Calculated properties

DFT (r2SCAN) gives W4Mo (space group R-3m) a ⟨γ⟩_Wulff of 3.54 J m⁻², a relative area of the most exposed facet family in the Wulff construction of 23.1 %, a degree of flatness of the equilibrium particle shape of 1, a degree of elongation of the equilibrium particle shape of 1, a sphericity of the Wulff shape of 0.96 and a formation energy of a 5 nm nanoparticle of 0.436 eV per atom.
r2SCANh gives the rubidium bismuth selenide Rb3BiSe3 (space group P2_13) a theoretical min. direct gap of 2.99 eV, a theoretical E_gap with SO coupling of 2.66 eV, a density ρ of 4.37 g/cc and an energy relative to competing phases of -74 meV atom⁻¹.
DFT (r2SCAN) predicts that antiperovskite GeOSr3 (space group Pnma) has a density ρ of 4.53 g/cc, an energy relative to competing phases of -17 meV atom⁻¹ and a cohesion energy of 4.02 eV per atom.
DFT (r2SCAN) gives ThTc2Si2 (space group I4/mmm) a theoretical bandgap of 0.00 eV.
DFT (r2SCAN) gives the calcium rhodium phosphide CaRh2P2 (space group I4/mmm) an atomic volume of 15.6 A^3/atom.
DD-RSH-CAM with spin-orbit coupling gives Ag2GeHgS2Se2 (space group C2) a theoretical bandgap of 1.45 eV.
DFT (r2SCAN) predicts that the (012) surface of Mg4Mn5Te3O18 (space group P-1) has a surface energy γ of 1.12 J m⁻².
r2SCAN for the defects, against the other code's G0W0 band edges gives the barium tin oxide Ba2Sn3O8 (space group C2/m) a p-type pinning level above the G0W0 valence band edge of 1.52 eV and an n-type Fermi-level limit below the G₀W₀ conduction band edge of -0.48 eV.